| Compound | Symmetry | Case | Functional | Remark | Result |
|---|---|---|---|---|---|
| reaction Mo(PhEt)2* → Mo(cyclo[C(CHCH3)CHCHCHCHCH])(PhEt)* + H* on Mo(110) | - | PhEt: ethylbenzene | optB88-vdW//rev-vdW-DF2 | the same calculation in rev-vdW-DF2 missed its lab check | Ea from the adsorbed reactant 0.44 eV; ETS − E(gas-phase reactant) -1.66 eV |
| antipolar Pbca phase of Hf0.5Zr0.5O2 with Ga and Ta substituted on 3.12% and 3.12% of the cation sites, respectively | - | fully relaxed Hf15Zr15GaTaO64 supercell, one special quasi-random structure | r2SCAN+rVV10 | - | ECN(Ga) 5.8; average length of bonds to Ga 2.047 Å; ECN(Hf) 6.9; average length of bonds to Hf 2.134 Å; ECN(Zr) 6.8; average length of bonds to Zr 2.145 Å |
| gas-phase ion-pair dissociation e⁻ + P(O)H2 → PH2⁺ + O⁻ + e⁻ | - | - | B2GP-PLYP-D3(BJ)//ωB97X-D3(BJ) | not checked against measurements | thermochemical threshold at 0 K 13.00 eV |
| initially bare β-Si3N4(10-10), after adsorbing 1.5 HCl per nm² | - | 1.32 nm² cell | r2SCAN+rVV10 | a rebuilt layer, which a real surface needn't reach | average Bader charge on added Cl atoms coordinated to 1 Si -0.79 e; mean Cl-Si bond length for added chlorine bonded to 1 Si 2.041 Å |
| amorphous SiO2 with 4.1 OH/nm² | - | reaction [C2H2N3]* + Ru(EtCp)2 → EtCp* + [C2H2N3]Ru(EtCp) (Ru(EtCp)2 = bis(ethylcyclopentadienyl)ruthenium) at a full inhibitor layer of 1,2,4-triazole (bound by triazole + OH* → C2H2N3* + H2O; 3.4 per nm²), 1.45 nm² surface unit cell | optB88-vdW//r2SCAN+rVV10 | not checked against measurements; a higher saddle may lie on the way; from a constrained structure, not a true saddle; one patch of a glass that a learned potential made; the slab has a lower form | ΔETS (vs. separated reactants) 2.00 eV; transition-state energy relative to the adsorbed state 3.02 eV |
| bare, unpassivated amorphous Al2O3 | - | surface Al atom (bonded to 3 O, and to C of the adsorbate; 0.2 Å below the adsorbate-free surface's top heavy atom) beside reacted AlMe2Cl (split into C2H6Al (on Al and O) and Cl (on Al)), surface concentration Γ = 0.90 nm⁻² | PBEsol ΔSCF on r2SCAN+rVV10 geometries | its lab check passed, but had no case like this; one small patch, and a learned potential made the glass; other products may be lower | Al 2p3/2 CLS relative to the substrate component 0.34 eV |
| scission of CH2OH* into CHOH* and H* on the (011) face of PtSi terminated by Si (axes b < a < c) | - | - | optB88-vdW//rev-vdW-DF2 | the same calculation in rev-vdW-DF2 missed its lab check; the barrier may be too low, as DFT didn't follow the whole path | Ea from the adsorbed reactant 1.34 eV |
| the reaction BCl* → B* + Cl* on Rh(211) | - | - | RPBE//rev-vdW-DF2 | not checked against measurements | reaction energy relative to isolated adsorbed species, without coadsorbate interactions -0.60 eV |
| clean NiSi(010) slab (Miller indices referred to the Pnma cell with b shortest) | - | surface Ni atom (bonded to 4 Si, and to In of the adsorbate; level with the adsorbate-free surface's top heavy atom) beside reacted InCl3 (split into In (on Ni) and 3 × Cl (on Si)), surface concentration Γ = 0.89 nm⁻² | RPBE ΔSCF on r2SCAN+rVV10 geometries | its lab check passed, but had no case like this; the thin slab distorts; the surface is metastable, as it has a lower form; its calibration, in a metal, may not carry over; other products may be lower | Ni 2p3/2 BE (vs. EF, one-point calibration to experiment) 853.15 eV |
| the gas-phase reaction TaCl2(NMe2)3 → TaCl2(NMe2)2 + NMe2 | - | - | CCSD(T)//PBE0-D3(BJ) | not checked against measurements | BDE at 298 K 297.1 kJ/mol |
| the gas-phase dissociative ionization e⁻ + B(iPr)Cl2 → BCl2 + iPr⁺ + 2 e⁻ | - | - | B2GP-PLYP-D3(BJ)//ωB97X-D3(BJ) | not checked against measurements | thermochemical threshold at 0 K 11.49 eV |
| reaction Ru(CH3)Cp(CO)2* + H* → Ru(CH3)(CO)2* + CpH* on Ru(0001) | - | - | harmonic transition-state theory on optB88-vdW//rev-vdW-DF2 | the same calculation in rev-vdW-DF2 missed its lab check on barriers; only an estimate, as no saddle converged | log10 of the forward rate constant in s⁻¹ at 200 °C, per site at unit coverages 3.7; log10 of the forward rate constant in s⁻¹ at 300 °C, per site at unit coverages 5.5; log10 of the forward rate constant in s⁻¹ at 400 °C, per site at unit coverages 6.8; lg(k_rev/s⁻¹) at 300 °C, site-normalised, unit coverages 2.7 |
| W_Nb at the 180° (11-20) DW in R3c-LiNbO3 | - | wall of Y type, charge +1, defect at (0.5, 0.5, 0.5) in the non-polar parent phase's rhombohedral cell, coverage of one defect per 82 Å² of wall | r2SCAN on r2SCAN+rVV10 geometries | not checked against measurements | Eb of the pristine domain wall (same wall area) 0.214 eV |
| Cu(111) (clean surface) | - | reaction Hf(NMe2)4 → C8H23HfN4* + H* (by C-H scission; Hf(NMe2)4 = tetrakis(dimethylamido)hafnium) at a full inhibitor layer of methanethiol (bound by MeSH → CH3S* + ½ H2; 6.1 per nm²), 1.48 nm² surface unit cell | r2SCAN+rVV10 | not checked against measurements; other bonds change too; the inhibitors move aside, over an unknown barrier | reaction energy from the separated reactants to the adsorbed products 0.27 eV |
| Mo2N | I41/amd | randomly placed Si atoms on Mo sites, 12.0 per 100 lattice sites, or 18% of the Mo sites, atoms at rest, averaged over directions | PBEsol + Kubo-Greenwood | not checked against measurements; the perfect host distorts too; even the perfect host changes shape in PBEsol, so it may not keep this structure; a cell changed shape, which a film might not allow | residual (zero-temperature) resistivity 139 micro-ohm cm; concentration-normalised residual resistivity of the defects 12 μΩ cm per % of sites |
| InGaZnO4 in a low-density amorphous state at 5.53 g/cm³ | - | O atom (bonded to 1 In, 1 Ga and 1 Zn; 3.63 Å from the defect) at an O vacancy holding one H (charge -1; as H on metal; the missing O was bonded to 1 In, 1 Ga and 2 Zn; nearest metals Zn at 1.9 Å, Ga at 1.9 Å, In at 2.3 Å, Zn at 2.4 Å and Ga at 3.5 Å) | r2SCAN | not checked against measurements; a learned potential made the glass; it may ionize in a larger cell; metals trap two of the electrons, and in HSE06 such forms are almost never as stable as charge +1; without the cell's charged background, about 0.2 eV higher per unit of positive charge; with the core hole its sign may differ | O 1s BE shift (initial state only) vs. mean O BE of the defect-free film -0.36 eV; initial-state chemical shift of the O 1s XPS binding energy from the same atom's defect-free value -0.12 eV |
| sinoite (Si2ON2) | - | Ce substitutional on Si (CeSi) | r2SCAN | this charge state isn't settled | minimum Ce–O interatomic distance in charge state -2 2.23 Å; Ce off-site displacement, q = -2 0.87 Å |
| missing oxygen atom in amorphous In-Ga oxide with an In-to-Ga atomic ratio of 1:1 | - | simulation cell of 180 atoms, sample ID 6 | HSE06 (relaxed in HSE06) | a learned potential made the glass; not checked against measurements; the RPA puts such levels lower in energy | CTL (+2/0) depth from the CBM, most stable site at each charge -0.32 eV |
| a-In–Ga–Zn–O with cation ratio In:Ga:Zn = 1:2:1 | - | O atom (of a hydroxyl; neighbours Zn at 2.03 Å (which has 4 O), Zn at 2.05 Å (4 O), Zn at 2.17 Å (3 O); H at 0.966 Å; 0.97 Å from the defect) at an O vacancy holding two H (charge +2; as one H on metal and a hydroxyl; the missing O was bonded to 1 In, 2 Ga and 1 Zn; nearest metals Zn at 1.8 Å, In at 2.0 Å, Ga at 2.4 Å, Ga at 2.8 Å and Ga at 3.2 Å) | HSE06 ΔSCF on r2SCAN geometries | a learned potential made the glass; includes a lasting rearrangement of the glass; without the cell's charged background, about 0.2 eV higher per unit of positive charge | O 1s core-level binding energy shift relative to the O average in the defect-free film 2.10 eV |
| H-terminated Ge(001)-(2×1) except at the reaction site | - | reaction SnH3* → SnH* + H2(g) (elimination from an adsorbed fragment; the group's H leaves with one of its own H atoms) at the two atoms of one dimer (Ge-SnH3 and Ge-H), surface cell area 2.56 nm² | r2SCAN+rVV10 | the surface rearranged as it relaxed | ZPE correction to Ea -0.08 eV; zero-point energy correction to the reaction energy to the separated products -0.10 eV |
| cubic In2O3 | - | P substitutional on O (PO), charge +1, atom: P with 1 O at 1.70 Å and 3 In at 2.34 to 2.53 Å, part of the defect | r2SCAN ΔSCF | such values missed their lab check, which had only other elements | P 2p XPS chemical shift vs. P on the In site (q = +2) -4.70 eV; P 2p BE shift due to initial-state effects, relative to the P-on-In defect at q = +2 -3.56 eV; final-state component of the P 2p CLS (vs. P_In with q = +2) -1.14 eV |
| (2×1)-reconstructed Si(100) surface with each dimer atom capped by one Cl | - | C atom (in C3H6O2; bonded to 3 H and C) of reacted EtCOOH (inserted into a surface Si-Si bond), surface concentration Γ = 0.85 nm⁻² | r2SCAN on r2SCAN+rVV10 geometries | other products may be lower | ground-state partial charge on C from Bader analysis -0.03 e; final-state partial charge on C from Bader analysis, including the charge of the core hole -1.11 e; screening electrons gained by the adsorbate with the core hole (Bader count, which overstates charge transfer) 0.17 |
| gas-phase dissociation MoCp(allyl)(CO)2 → Mo(allyl)(CO)2 + Cp | - | - | r2SCAN-D4//ωB97X-D3(BJ) | not checked against measurements; a ground state's spin is unsure | ΔE_diss(0 K) 4.59 eV |
| antipolar Pbca phase of ZrO2 with Y substituted on 6.25% of the cation sites and 1.56% of the O sites vacant for charge compensation | - | film constrained in plane to the (001) net of the polar phase, biaxially strained by +1%, own lowest-energy orientation, alloy modeled by one Zr30Y2O63 SQS | r2SCAN | not checked against measurements | smallest of the three pseudocubic lattice parameters 5.028 Å; pseudocubic lattice parameter bpc, with apc ≤ bpc ≤ cpc 5.138 Å; longest edge of the pseudocubic cell 5.349 Å |